At the r²SCAN+rVV10 level, a surface Ta atom (bonded to H and 10 Ta, and to As of the adsorbate; 0.1 Å above the adsorbate-free surface's top heavy atom; one of 2 alike) beside reacted AsH3 (split into As (on Ta) and 3 × H (on Ta)) on clean Ta(110) (adsorbate coverage of 0.81 per nm²) (remark: other products may be lower) shows a d(Ta–H) of 2.01 Å, a shortest Ta–Ta bond of 2.78 Å, a longest Ta-Ta bond distance of 3.54 Å and a substrate–adsorbate bond distance d(Ta–As) of 2.53 Å.